Computed values

Compound & Symmetry & System & Functional & Result \\
\hline
NiWSe$_2$Cl$_2$ & P3m1 & - & r2SCAN+rVV10 & heat of formation -0.86 eV per atom \\
sodium gallium bismuth antimonide NaGaBiSb$_3$ & Pnma & - & r2SCAN+rVV10 & bulk modulus K 27 GPa \\
mercury antimonide HgSb$_2$ & Pna2$_1$ & - & r²SCAN & volume 35.8 Å^3/atom \\
barium lanthanum copper telluride BaLaCuTe$_3$ & Pnma & - & HSE & calculated E$_g$ 1.21 eV \\
SrSi$_4$O$_9$ & P$\bar{6}$c2 & - & HSE & net magnetization 0.00 μB per atom \\
YNbN2 & P63/mmc & - & r2SCAN, at 300 K with vibrations & V(300 K) from r2SCAN with phonon contributions 12.28 Å^3/atom \\
Cs$_4$NiPdSbP$_3$ & Imm2 & - & r²SCAN & modulus of rigidity 9 GPa; Young's modulus of elasticity 22 GPa \\
zinc hafnium titanium nitride Zn$_2$HfTiN$_4$ & Pc & (112) face & r²SCAN & surface energy per unit area 1.84 J/m² \\